Calculated properties

- (10-10)-oriented LaCl3 surface, reaction La* + 3 Cl* + CH3OH(g) → La vacancy + LaCl2(OCH3)(g) + HCl(g) at a top La atom (originally bonded to 8 Cl), 1.96 nm² cell: ωB97M-V//r2SCAN+rVV10 (remark: r2SCAN+rVV10 missed its lab check on which materials etch) ΔE_overall per atom removed 5.85 eV
- β-phase Ga2O3 (010) facet with a hydroxyl layer of 5.8 terminally bound and 5.8 bridge-bonded OH per nm², C atom (in CH4GaO; bonded to 3 H and Ga) of the adsorbed product of the step O-GaMe2* + H2O → O-GaMe(OH)* + CH4 (earlier: GaMe3 binds at O-H and loses Me as CH4), coverage 0.73 per nm²: r2SCAN ΔSCF on r2SCAN+rVV10 geometries (remark: not checked against measurements; the product may have lower forms) C 1s core-level shift relative to C bonded to 3 H and Ga in gas-phase GaMe3 -0.13 eV, initial-state C 1s core-level binding-energy shift (reference: C bonded to 3 H and Ga in gaseous GaMe3) 0.80 eV, ΔBE_final(C 1s) vs. gas-phase GaMe3, C with 3 H and Ga neighbours -0.93 eV
- ordered Hf0.5Zr0.5O2 in Pc, Y_Zr center, polar orthorhombic phase, Hf and Zr in alternate (001) planes, charge +1, spin 1, about C1 symmetry, nucleus: Hf with 7 O at 2.05 to 2.22 Å, 3.69 Å from the atom with the most spin: r2SCAN on HSE06 geometries (remark: a lower, rearranged state exists; the isotropic part lacks core polarization) ¹⁷⁷Hf Fermi contact hyperfine interaction -10.5 MHz, ¹⁷⁷Hf anisotropic hyperfine parameter b (A∥ = a + 2b) 0.30 MHz
- gaseous ReBr5, name: rhenium pentabromide: G0W0@ωB97X-D3(BJ)//ωB97X-D3(BJ) (remark: not checked against measurements) ionisation energy of occupied level 13, counted from the highest, degenerate levels grouped 13.9 eV, ionisation energy of occupied level 14, counted from the highest, degenerate levels grouped 14.4 eV, ionisation energy of occupied level 15, counted from the highest, degenerate levels grouped 23.5 eV, ionisation energy of occupied level 16, counted from the highest, degenerate levels grouped 23.8 eV, ionisation energy of occupied level 17, counted from the highest, degenerate levels grouped 24.7 eV, ionisation energy of occupied level 18, counted from the highest, degenerate levels grouped 25.1 eV
- zinc-blende GaAs in F-43m, interstitial Cr, charge +1, 5 unpaired electrons, no free-carrier scattering, 1e20 defects/cm³: PBEsol (partly with r2SCAN force constants) + T-matrix and Boltzmann transport (remark: the same calculation in r2SCAN missed its lab check on dopants that give free carriers; the defect's scattering is probably a little low; leaves out scattering by the defect's spin or reorientation) κL at 200 K 30.7 W/mK, κL at 400 K 16.9 W/mK, κL at 600 K 11.7 W/mK
- beta-trisilicon tetranitride, Si_N–Mg_Si complex, charge -2, spin 1/2, on the N site with 3 Si at a mean 1.74 Å, about Cs symmetry, nucleus: Si with 4 N at 1.69 to 1.74 Å, 4.14 Å from the atom with the most spin, mean of 2 alike: HSE net unpaired spin inside the atomic Voronoi polyhedron 0.009 electrons, s-projected spin magnetization within the atom's PAW sphere 0.002 electrons, p-orbital spin population in the atom's PAW sphere 0.004 electrons, d-orbital spin population in the atom's PAW sphere 0.002 electrons
- bare Ru(0001) surface, band of the symmetric C-H stretch of CH3 bonded to O (one mode per cell) at the reacting site before the step OMe* → H2C=O* + H* (earlier: OMe is adsorbed alone), 1.0 nm² cell: GGA-PBEsol ⟨d⟩ of the stretching bonds 1.103 Å
- In-Ga-O in the amorphous phase (In:Ga at. ratio 1:5), O atom (neighbours Ga at 1.88 Å (which has 3 O), Ga at 1.91 Å (5 O), In at 2.03 Å (6 O); 3.67 Å from the defect) at an O vacancy holding one H (charge -1; as H on metal; the missing O was bonded to 3 Ga; nearest metals Ga at 1.4 Å, Ga at 1.9 Å, Ga at 2.0 Å, Ga at 3.2 Å and Ga at 3.5 Å): r²SCAN (remark: such values missed their lab check; a learned potential made the glass; metals trap two of the electrons, and in HSE06 such forms are almost never as stable as charge +1) nuclear quadrupole coupling constant C_Q of ¹⁷O 4.87 MHz, ηQ 0.77
- ordered Mg0.5Zn0.5Se in P-4m2, Zr_Mg center, an ordered alloy: HSE nearest-neighbour Zr–Se distance, charge state +2 2.54 Å, zirconium displacement from the lattice site in the +2 charge state 0.01 Å
- monoclinic hafnium(IV) oxide, H_i–Sc_Hf complex, charge -1, spin 1/2, about C1 symmetry, nucleus: Sc with 7 O at 2.10 to 2.23 Å and 1 H at 2.38 Å, part of the defect, 4.14 Å from the atom with the most spin: HSE (remark: not checked against measurements; this charge is never the stable one) nuclear quadrupole coupling constant of ⁴⁵Sc 5.34 MHz, quadrupolar asymmetry parameter ηQ 0.60
- dissociation of adsorbed Al(CH3)2Cp into adsorbed Al(CH3)Cp and adsorbed CH3 on Al/Ru-terminated RuAl(110): harmonic transition-state theory on rev-vdW-DF2 (remark: this method missed its lab check on barriers; an adsorbate's ring lies on the surface, and has nearly left its metal; no saddle was found on the path) log₁₀ of the forward rate constant kf (s⁻¹) at 200 °C 13.0, log₁₀ of the forward rate constant kf (s⁻¹) at 300 °C 13.1, log₁₀ of the forward rate constant kf (s⁻¹) at 400 °C 13.1, lg(k_rev/s⁻¹) at 300 °C, site-normalised, unit coverages 11.7
- clean TiN(100) slab, band of the Ti-N stretch of N bonded to Hf and five Ti (mixed with the motion of the slab's own bonds; one mode per cell) at the reacting site after the step HfCl4 → HfCl3* + Cl*, 1.2 nm² cell: rev-vdW-DF2 (remark: the product may have lower forms) ⟨d⟩ of the stretching bonds 2.213 Å